Compound, Case, Theory, ¹⁷O nuclear quadrupole coupling e²Qq/h [MHz], Voronoi atomic spin population ρ [electrons]
corundum (alumina), "Cl_O-Zn_Al, charge +1, spin 1/2, about C1 symmetry, nucleus: O with 4 Al at 1.88 to 2.05 Å, 2.39 Å from the atom with the most spin", r2SCAN on HSE06 geometries, -1.54, 0.198